DFT results

tetragonal RuRh3(100) slab (space group I4/mmm), 5.7 Å slab by WC → calculated E_g 0.00 eV
tetragonal Sr2Sb2Te (space group I4/mmm) by r2SCAN → calculated E_g 0.00 eV
monoclinic Cd4SnSe2Te3 (space group C2) by SG4 → calculated E_g 0.00 eV
BaPt2Ga2, (100) film, about 9 Å thick, with Sn for the outermost Ga by r2SCAN → calculated E_g 0.00 eV
monoclinic La2TaNbO8 (space group C2) by HSE06 → calculated E_g 5.41 eV
orthorhombic InGaSb2 (space group Pmn21) by HLE17 → calculated E_g 0.00 eV; vs expt.: Ga0.5In0.5Sb (alloy, F-43m): band gap 0.43 eV
tetragonal CrNi4(001) slab (space group I4/m), 3.4 Å slab by r²SCAN+SOC → calculated E_g 0.00 eV
MgGaAs (space group C2), (100) surface, 11.1 Å film by PBEsol (remark: doubtful: the gap is so narrow that the bands may be crossed or inverted) → calculated E_g 0.08 eV
hexagonal RhZn2Ga (space group P63/mmc) by HSE06 → calculated E_g 0.00 eV
tetragonal ScFe4Si2 (space group P42/mnm) by HSE06 → calculated E_g 0.00 eV
In3Ga2P5 (space group I-4m2), (100) surface, 4.0 Å film by sX-LDA → calculated E_g 1.81 eV
orthorhombic TiNb2Si6(001) slab (space group C222), 19.7 Å slab by r2SCAN → calculated E_g 0.00 eV